Calculated properties

r2SCAN meta-GGA run on stannite-type Cu2ZnGeTe4 finished: bulk modulus B = 54 GPa
r²SCAN+U run on Ni16AlSn15O48 in R3, #146 finished: bulk modulus B = 184 GPa